Calculated properties

Compound, Symmetry, System, Functional, Result
wurtzite CdSe, P63mc, Cr on Cd's site, DD-RSH-CAM, "nearest-neighbour distance d_NN of Cr (neighbour: Se), charge +1 2.46 Å; distance of the Cr atom from the lattice site, charge +1 0.10 Å; nearest-neighbour distance d_NN of Cr (neighbour: Se), charge 0 2.57 Å; distance of the Cr atom from the lattice site, charge 0 0.01 Å"
zinc blende SeZn, -, chromium dopant on a zinc site (Cr_Zn), DD-RSH-CAM, "nearest-neighbour distance d_NN of Cr (neighbour: Se), charge +1 2.43 Å; distance of the Cr atom from the lattice site, charge +1 0.09 Å"